Simulation summary

crystal; space group; functional; average distance from the W site to its 6 nearest neighbors [angstrom]
W3HfN4; #12; r²SCAN; 2.199
WTa2TiS8; #10; r2SCAN+D3(BJ); 2.432
WSnY4S2; #10; r²SCAN; 3.049
PtWTe4; #10; rev-vdW-DF2; 2.735
VWSe3Te; C2/m; rev-vdW-DF2; 2.581
WSc3N4; #13; r²SCAN; 2.202
TiZrWSe6; #8; r2SCAN+rVV10; 2.567